At the a mean-field microkinetic model on rev-vdW-DF2 (worse than guessing on published processes) level, thermal ALD of WSi2 on Si-terminated tetragonal WSi2(112) using WCl5 and then SiH3CH3 (doses: 10 Pa for 2 s then 100 Pa for 10 s, with 5 s purges) (remark: this model missed its lab check; some by-products' volatility is assumed; saturation is unsure, as dense layers rebuild the surface; by-products leave only because the model's crowding weakens their binding; self-limited growth, with solid C favoured; the amount may depend on the film's assumed reach) shows a net Si growth per cycle (400 °C) of 20 atoms/nm² and a net W growth per cycle (400 °C) of 9.9 atoms/nm².
According to a mean-field microkinetic model on RPBE//rev-vdW-DF2 (worse than guessing on published processes), thermal ALD of TiSi2 on Si-terminated C54-TiSi2(111) from TiF4, then SiH3CH3 (doses: 10 Pa for 2 s then 100 Pa for 10 s, with 5 s purges) (remark: this model missed its lab check; some by-products' volatility is assumed; saturation is unsure, as dense layers rebuild the surface; no growth of TiSi2, with solid C favoured; that may be false, as this functional puts deposition too far uphill; not yet steady) has a net Si growth per cycle (100 °C) of 0.016 atoms/nm² and a net Ti growth per cycle (100 °C) of 0.00 atoms/nm².
According to a mean-field microkinetic model on optB88-vdW//rev-vdW-DF2 (worse than guessing on published processes), three-step thermal ALD of TaSi2 with TaF5, SiHCl3 and H2 pulses, in that order, on Si-terminated TaSi2(10-12) (doses: 10 Pa for 2 s then 100 Pa for 10 s then 100 Pa for 10 s, with 5 s purges) (remark: this model missed its lab check; some by-products' volatility is assumed; saturation is unsure, as dense layers rebuild the surface; no growth of TaSi2; that may be false, as this functional puts deposition too far uphill) has a net Si growth per cycle (200 °C) of 0.0074 atoms/nm² and a net Ta growth per cycle (200 °C) of 0.012 atoms/nm².